Computed values

We ran r2SCAN+rVV10 on a (001) slab of NbBr4 (niobium tetrabromide) (C2/m, monoclinic) (terminated by 2 Br, with Br beneath) and found that its surface energy is 0.12 J/m2.

When the IrIn3 (011) surface (Pnma, orthorhombic) (In-terminated, with Ir beneath) is calculated with r²SCAN, the surface energy is 0.89 J/m2.

When the Ga2CrMoO6 (110) surface (C2/c, monoclinic) (O-terminated, with Cr beneath) is calculated with r2SCAN+U, the surface energy is 1.57 J/m2.

We ran r²SCAN on the Fe5Si3 (100) surface (Im-3m, cubic) (terminated by a half-occupied layer of Fe, with FeSi3 beneath) and found that its surface energy is 2.67 J/m2.

We ran r²SCAN on the ScRu2 (10-10) surface (P6_3/mmc, hexagonal) (Sc2Ru-terminated, with 2 Ru beneath) and found that its surface energy is 2.35 J/m2.

We ran r²SCAN on the (0001) surface of La5Ge3 (P63/mcm) (ending in half a plane of La over La3Ge3) and found that its surface energy is 0.80 J/m2.

When the (010) surface of SnGe4Te5 (Immm) (ending in SnGe4Te5 over SnGe4Te5) is calculated with r2SCAN+rVV10, the surface energy is 0.35 J/m2.

We ran r²SCAN on the β-platinum dioxide (110) surface (O-terminated, with O and 2 Pt beneath) and found that its surface energy is 1.48 J/m2.

When the (001) surface of YMoN3 (C2/c) (ending in N over 2 N) is calculated with r²SCAN, the surface energy is 1.55 J/m2.

We ran r²SCAN on the β-zirconium molybdate (110) surface (O-terminated, with a half-occupied layer of Mo, O, O, 2 O and MoO beneath) and found that its surface energy is 0.59 J/m2.

We ran r²SCAN on the (011) surface of Ca12Zn5In (Immm) (ending in half a plane of In over Ca) and found that its surface energy is 0.68 J/m2.

When the La2PdGa10 (101) surface (I4/mmm, tetragonal) (Ga-terminated, with Ga, Ga, Ga and La beneath) is calculated with r²SCAN, the surface energy is 0.93 J/m2.

When the Zr3Ga2 (100) surface (P4/mbm, tetragonal) (terminated by a half-occupied layer of Zr, with Ga beneath) is calculated with r²SCAN, the surface energy is 1.90 J/m2.

We ran r²SCAN on the (10-1) surface of Ti3C2O (C2/m) (ending in Ti3C2O over Ti3C2O) and found that its surface energy is 1.69 J/m2.

We ran r2SCAN+rVV10 on the (20-1) surface of Sn2Te5 (C2/m) (ending in Te over Te and Sn) and found that its surface energy is 0.32 J/m2.

We ran r²SCAN on the BaIrAl9 (11-20) surface (P6_3/mmc, hexagonal) (Al-terminated, with 2 Al beneath) and found that its surface energy is 1.00 J/m2.

We ran r²SCAN on the CaCoN3 (001) surface (C2/m, monoclinic) (N-terminated, with N beneath) and found that its surface energy is 0.52 J/m2.

We ran r²SCAN on the (110) surface of L12 Mn3Ir (Pm-3m) (ending in half a plane of MnIr over 2 Mn) and found that its surface energy is 2.19 J/m2.

We ran r2SCAN+rVV10 on the (102) surface of HgCd3Te4 (I-42m) (ending in HgCd3Te4 over HgCd3Te4) and found that its surface energy is 0.34 J/m2.

When the VAu5 (001) surface (Cmmm, orthorhombic) (terminated by a half-occupied layer of Au, with VAu2 beneath) is calculated with r²SCAN, the surface energy is 1.26 J/m2.

When the skutterudite Rh2Ge3Se3 (01-12) surface (terminated by a half-occupied layer of Rh4Ge2Se2, with 2 Se beneath) is calculated with r²SCAN, the surface energy is 1.09 J/m2.

When the ZrRhP (210) surface (Pnma, orthorhombic) (P-terminated, with Zr beneath) is calculated with r²SCAN, the surface energy is 1.69 J/m2.

We ran r2SCAN+rVV10 on the C26H24MnN6O2S2 (001) surface (P-1, triclinic) (terminated by a half-occupied layer of Mn, with H, CN, N, C, C2H and HN beneath) and found that its surface energy is 0.58 J/m2.

When the PrCo2B2C (001) surface (I4/mmm, tetragonal) (terminated by a half-occupied layer of PrC, with B beneath) is calculated with r²SCAN, the surface energy is 2.00 J/m2.